| Formula | Symmetry | Functional | Elastic shear modulus [GPa] | Young's modulus [GPa] |
|---|---|---|---|---|
| Dy2NiSn6 | Cmmm | r2SCAN meta-GGA | 44 | 109 |
| cubic Sn3Al2Zn3As8 | I-43m | r2SCAN+rVV10 | 35 | 90 |
| monoclinic LiSbSeS | Cc | r2SCAN+rVV10 | 17 | 43 |
| hexagonal AlFe5Zr3 | P63/mcm | r2SCAN meta-GGA | 83 | 206 |
| monoclinic ordered Ba1.5Sr0.5Ge | P21/m | DFT (PBEsol) | 14 | 36 |
| orthorhombic InPbCl3 | Pnma | r2SCAN+rVV10 | 8 | 21 |
| trigonal Al35N36H3 | P3m1 | r2SCAN meta-GGA | 125 | 310 |
| hexagonal CuBa | P63/mmc | r2SCAN meta-GGA | 7 | 19 |